DFT results

r2SCAN on HSE06 geometries predicts that a nearest-neighbor Fe_{Ga}–V_{N} pair in gallium nitride (GaN) (charge +1, spin 5/2, about Cs symmetry, nucleus: Ga with 4 N at 1.94 to 1.97 Å, 3.18 Å from the atom with the most spin, mean of 2 alike) has a nuclear quadrupole coupling constant (NQCC) of gallium-69 of 7.47 MHz and a ∫(ρ↑ − ρ↓) dV over the atom's Voronoi cell of 0.011 electrons.